First-principles data

Compound; Symmetry; Method; Result
CaMgRh; P-62m, #189; DFT-r2SCAN; "permittivity at 633 nm (ε1) -6.3; permittivity at 633 nm (ε2) 14"
Ta2NbFe8Al; P3m1; DFT-r2SCAN; "site moments (Nb) -0.37 μB; site moments (Al) -0.10 μB"
Cd3(BO3)2; P-1, #2; DFT-r2SCAN; "elastic constant (C45) -8.9 GPa; elastic constant (C46) -5.0 GPa; elastic constant (C56) 4.7 GPa"
BaAuNpO6; C2, #5; r²SCAN shifted to the HSE06 gap + spin-orbit coupling; "refractive index at long wavelengths 2.12; electronic permittivity 4.48; refractive index at 589 nm 2.26; birefringence at long wavelengths 0.234; birefringence at 589 nm 0.280; onset of direct absorption at 1 per μm 2.38 eV"